DFT results

According to r2SCAN+rVV10, the reaction SiHCl3(g) → SiCl3* + H* (dissociative adsorption; SiCl3 goes to the Sn atom and H to the Ge atom) at the two atoms of one dimer (bare Ge and bare Sn) on clean Ge(001)-(2×1) surface (2.56 nm² surface cell) has a d(Si–Sn) at the TS (bond formed) of 2.84 Å, a d(H–Ge) at the TS (bond formed) of 1.74 Å, a d(Si–H) at the TS (bond cleaved) of 1.71 Å and a lower bound on ν‡ (imaginary mode, absolute value) of 85 1/cm.